Simulation summary

Compound  System  Method  Remark  Result
reaction of the OH⁻ anion with Ga(OH)F(H₂O)–OGa(OH)₂(H₂O) (model compound for Ga₂O₃) that cleaves the Ga–O linkage in water  with 3 extra water molecules treated explicitly, 1 mol L⁻¹ etchant, via hydrolysis  PBE0-D3(BJ)/SMD//B3LYP-D4  this method missed its lab check; the metal has fewer neighbors than in many solids, so may react far more easily than its film; the metal may hold too few waters; ωB97M-V's barriers on metals are below measured ones; forms with a further bridge, which can be much lower, were left out  overall free-energy barrier ΔG‡ (25 °C, largest climb from the reactants or any earlier minimum) 25.6 kJ mol⁻¹; log10 of the pseudo-first-order Eyring rate constant per bond in s⁻¹ at 25 °C and 1 mol/L etchant 8.3
Zn(OH)(H₂O)₂-OSn(OH)₃ + HF₂⁻ reaction in water (Zn-O cleavage, cluster model of In, Ga, Zn or Sn oxide, e.g. IGZO, ITO)  3 additional explicit water molecules, 1 M etchant, pathway in which the metal first binds the incoming group  LC-ωPBE-D3(BJ)/SMD//B3LYP-D4  this method missed its lab check; the metal has fewer neighbors than in many solids, so may react far more easily than its film; the metal may hold too few waters; ωB97M-V's barriers on metals are below measured ones; forms with a further bridge, which can be much lower, were left out  overall free-energy barrier ΔG‡ (25 °C, largest climb from the reactants or any earlier minimum) 39.8 kJ mol⁻¹; log10 of the pseudo-first-order Eyring rate constant per bond in s⁻¹ at 25 °C and 1 mol/L etchant 5.8
cleavage of the Si–N bond of the silicon nitride cluster model Si(OH)₃-N(SiH₃)₂ by NH₃ in aqueous solution  explicit solvation by 3 further H2O, 1 mol dm⁻³ etchant, by an associative mechanism  r2SCAN-D4/SMD//B3LYP-D4  this method missed its lab check; ωB97M-V's Si-N barriers are far below those from measured etch rates  overall free-energy barrier ΔG‡ (25 °C, largest climb from the reactants or any earlier minimum) 107.4 kJ mol⁻¹; log10 of the pseudo-first-order Eyring rate constant per bond in s⁻¹ at 25 °C and 1 mol/L etchant -6.0
aqueous etching reaction in which HF acts with HCl to split the Si–N bond of Si(NH₂)₂(OH)-NHSiH₃ (a model cluster for Si3N4)  with 3 extra waters treated explicitly, 1 mol L⁻¹ preassembled etchant, via an associative path other than the lowest path identified  r2SCAN-D4/SMD//B3LYP-D4  this method missed its lab check; the vibrations don't confirm a saddle; ωB97M-V's Si-N barriers are far below those from measured etch rates  overall free-energy barrier ΔG‡ (25 °C, largest climb from the reactants or any earlier minimum) 33.9 kJ mol⁻¹
the aqueous cleavage of the Si-N bond of Si(OH)-NH at a corner of the cage Si4(NH)6, whose other corners bear H (a cluster model of silicon nitride) by HF  3 further explicit waters, etchant at 1 mol/L, an alternative to the lowest path found, associative path  ωB97M-V/SMD//B3LYP-D4  this method missed its lab check; ωB97M-V's Si-N barriers are far below those from measured etch rates  overall free-energy barrier ΔG‡ (25 °C, largest climb from the reactants or any earlier minimum) 62.9 kJ mol⁻¹
aqueous oxidation of the Si-Si bond of Si(OSiH3)3-SiH3 (a cluster model of silicon under its native oxide) by H2O2  with 3 more explicit water molecules and 1 mol dm⁻³ etchant, oxidation in more than one step, not the most favourable route found  ωB97M-V/SMD//B3LYP-D4  this method missed its lab check  overall free-energy barrier ΔG‡ (25 °C, largest climb from the reactants or any earlier minimum) 123.6 kJ mol⁻¹
reaction of the NH₂O⁻ anion with SiH₂(GeH₃)–GeH₃ (model compound for SiGe) that cleaves the Si–Ge linkage in water  explicit solvation by 3 further H2O, 1 mol dm⁻³ etchant, by an associative mechanism  ωB97M-V/SMD//B3LYP-D4  this method missed its lab check; ωB97M-V's barriers for Ge and SiGe are far above those from measured etch rates  overall free-energy barrier ΔG‡ (25 °C, largest climb from the reactants or any earlier minimum) 53.9 kJ mol⁻¹; log10 of the pseudo-first-order Eyring rate constant per bond in s⁻¹ at 25 °C and 1 mol/L etchant 3.4; per-bond log_10(k_TST/L mol⁻¹ s⁻¹) at 25 °C in the dilute limit 3.4
aqueous cleavage of the Si-C bond of Si(OH)3-C≡CH (a cluster model of a low-k film, as made or after a plasma) by HF2⁻  3 additional explicit waters, etchant concentration 1 mol/L, associative mechanism, alternative to the lowest-energy path located  DLPNO-CCSD(T)/CBS//B3LYP-D4 plus ωB97M-V/SMD solvation  this method missed its lab check  overall free-energy barrier ΔG‡ (25 °C, largest climb from the reactants or any earlier minimum) 66.6 kJ mol⁻¹
aqueous-phase reaction of HF, aided by H₃O⁺, with the silicon nitride model compound Si(NH₂)₃-N(SiH₃)₂ to break the Si–N bond  with 3 extra waters treated explicitly, 1 mol L⁻¹ preassembled etchant, via an associative path other than the lowest path identified  LC-ωPBE-D3(BJ)/SMD//B3LYP-D4  this method missed its lab check; ωB97M-V's Si-N barriers are far below those from measured etch rates  overall free-energy barrier ΔG‡ (25 °C, largest climb from the reactants or any earlier minimum) 82.0 kJ mol⁻¹
aqueous cleavage of the Hf-O bond of Hf(OH)3-OY(OH)2(H2O) (a cluster model of doped or mixed HfO2) by F⁻  3 additional explicit water molecules, 1 M etchant, pathway in which the metal first binds the incoming group  ωB97M-V/SMD//B3LYP-D4  this method missed its lab check; the metal has fewer neighbors than in many solids, so may react far more easily than its film; the metal may hold too few waters; ωB97M-V's barriers on metals are below measured ones; forms with a further bridge, which can be much lower, were left out  overall free-energy barrier ΔG‡ (25 °C, largest climb from the reactants or any earlier minimum) 58.5 kJ mol⁻¹; log10 of the pseudo-first-order Eyring rate constant per bond in s⁻¹ at 25 °C and 1 mol/L etchant 2.6
the aqueous cleavage of the Si-N bond of Si(NHSiH3)(NH2)2-NHSiH3 (a cluster model of silicon nitride) by HF2⁻  3 further explicit waters, etchant at 1 mol/L, an alternative to the lowest path found, associative path  LC-ωPBE-D3(BJ)/SMD//B3LYP-D4  this method missed its lab check; ωB97M-V's Si-N barriers are far below those from measured etch rates  overall free-energy barrier ΔG‡ (25 °C, largest climb from the reactants or any earlier minimum) 69.2 kJ mol⁻¹
aqueous reaction of the OH⁻ ion with Zr(OH)₃-NHZr(OH)₃ (a model cluster for the oxidised surface of zirconium nitride) that breaks the Zr–N bond  with 3 extra water molecules treated explicitly, 1 mol L⁻¹ etchant, via hydrolysis  r2SCAN-D4/SMD//B3LYP-D4  this method missed its lab check; rough, as its top isn't a saddle; the metal has fewer neighbors than in many solids, so may react far more easily than its film; the metal may hold too few waters; ωB97M-V's barriers on metals are below measured ones; forms with a further bridge, which can be much lower, were left out  overall free-energy barrier ΔG‡ (25 °C, largest climb from the reactants or any earlier minimum) 42.1 kJ mol⁻¹; log10 of the pseudo-first-order Eyring rate constant per bond in s⁻¹ at 25 °C and 1 mol/L etchant 5.4
aqueous cleavage of the Si-O bond of Si(OH)3-OGe(OH)3 (a cluster model of SiGe's oxide) by water (helped by H3PO4)  explicit solvation by 3 further H2O, 1 mol dm⁻³ etchant, by an associative mechanism  ωB97M-V/SMD//B3LYP-D4  this method missed its lab check  overall free-energy barrier ΔG‡ (25 °C, largest climb from the reactants or any earlier minimum) 74.9 kJ mol⁻¹; log10 of the pseudo-first-order Eyring rate constant per bond in s⁻¹ at 25 °C and 1 mol/L etchant -0.3; per-bond log_10(k_TST/L mol⁻¹ s⁻¹) at 25 °C in the dilute limit -0.3
aqueous-phase reaction of H2O with Ge(OH)₃-GeH₃ (Ge cluster model) that breaks the Ge-Ge bond  associative mechanism, in pure water, 3 extra water molecules treated explicitly  PBE0-D3(BJ)/SMD//B3LYP-D4  this method missed its lab check; ωB97M-V's barriers for Ge and SiGe are far above those from measured etch rates  overall free-energy barrier ΔG‡ (25 °C, largest climb from the reactants or any earlier minimum) 149.9 kJ mol⁻¹; log₁₀(k_TST/s⁻¹) per bond (pure H₂O, 25 °C) -13.5
the aqueous cleavage of the Hf-O bond of Hf(OH)3-OZr(OH)3 (a cluster model of doped or mixed HfO2) by HF with H3O⁺  3 further explicit waters, etchant at 1 mol/L, its parts already together, a second alternative to the lowest path found, a path on which the metal first binds the new group  ωB97M-V/SMD//B3LYP-D4  this method missed its lab check; the metal has fewer neighbors than in many solids, so may react far more easily than its film; the metal may hold too few waters; ωB97M-V's barriers on metals are below measured ones; forms with a further bridge, which can be much lower, were left out  overall free-energy barrier ΔG‡ (25 °C, largest climb from the reactants or any earlier minimum) 82.2 kJ mol⁻¹
aqueous Ge(OH)₃-Cl + HF reaction (Ge-Cl cleavage)  explicit solvation by 3 further H2O, 1 mol dm⁻³ etchant, by an associative mechanism  PBE0-D3(BJ)/SMD//B3LYP-D4  this method missed its lab check  overall free-energy barrier ΔG‡ (25 °C, largest climb from the reactants or any earlier minimum) 34.4 kJ mol⁻¹; log10 of the pseudo-first-order Eyring rate constant per bond in s⁻¹ at 25 °C and 1 mol/L etchant 6.8